First-principles data

| compound | space group | method | result |
|---|---|---|---|
| K3C4S | P3m1 | r²SCAN+rVV10 | total magnetic moment per atom 0.0 μB/atom |
| Dy2Cu2Ge3 | Cmcm | r2SCAN | phonon-limited electrical resistivity at 300 K in the lowest-resistivity direction 26.43 uOhm cm |